Simulation summary

CGeMo2 in P-6m2, #187 | DFT (PBE) | calculated band gap 0.0 eV
γ-titanium aluminide in P4/mmm, #123, +2% uniaxial strain along [110] | DFT (PBEsol) | calculated band gap 0.0 eV; vs experimental value: unstrained TiAl (phase not stated): band gap = 0 eV (metallic, no gap)
A15 Nb3Ga in Pm-3n, on the lattice of Nb3Sb | revPBE | calculated band gap 0.0 eV; vs experimental value: unstrained Nb3Ga (A15, Pm-3n): band gap = 0 eV (a metal, no gap)
BeS2Zn in R3m, #160, +1.5% uniaxial strain along [0001] | HSE06@PBE | calculated band gap 3.8 eV
Al5CuTa2 in P4/mmm, #123 | r2SCAN+D3(BJ) | calculated band gap 0.0 eV
rock-salt CaS in Fm-3m, +2.4% biaxial strain in the (001) plane | GLLB-SC | calculated band gap 4.7 eV; vs experimental value: unstrained CaS (Fm-3m): band gap = 4.4 eV
half-Heusler NiSiTi | DFT (PBEsol) | calculated band gap 0.8 eV
wurtzite GaN in P63mc, -2.25% biaxial strain in the (0001) plane, other dimensions held | r2SCAN+D3(BJ) | calculated band gap 2.7 eV; vs experimental value: unstrained GaN (P63mc): band gap = 3.4 eV (bulk)